crystal	symmetry	case	functional	result
Ge2 La1 Pd1 Zn1	I-4m2, no. 119	(110) biaxial strain, ε = +2%	HSE06	cell volume per atom 20 Å³/atom
Al3 As1 Ga1 Sb3	Pmm2, no. 25	(100) biaxial strain, ε = -1.5%	r2SCAN	strain energy 4.997 meV/atom; ⟨σ_∥⟩ (tension positive) -1.953 GPa